LiCa2PO in P4/mmm
functional: DFT-r2SCAN
theoretical energy gap: 0.8 eV

C49 HfSi2 in Cmcm, at 8 GPa
functional: DFT-r2SCAN
remark: without LO-TO splitting
ω_max(Γ): 486 cm⁻¹

In3AlPSb3 in Amm2
functional: DFT-PBEsol
atomic volume: 31 Å^3/atom

La4Y4Bi3Sb in I4mm
functional: DFT-r2SCAN
atomic volume: 32 Å^3/atom

Pd5In in P4/mmm, lattice parameters set to Au5In values
functional: OFR2
theoretical energy gap: 0.0 eV

Au2ZrAl in P4/mmm
functional: DFT-HSE06
enthalpy of formation: -0.5 eV atom⁻¹

SrNiRuGe2 in I-4m2, biaxial ε∥ = +1.5%, (001) plane
functional: DFT-HSE06
lowest q = 0 optical phonon frequency ν_opt (minus sign if imaginary): 128.4 cm⁻¹

InAl3N3Sb in P3m1
functional: PBEsol+D3(BJ)
remark: doubtful: it includes the strain energy of another functional's geometry
enthalpy of formation: -0.5 eV atom⁻¹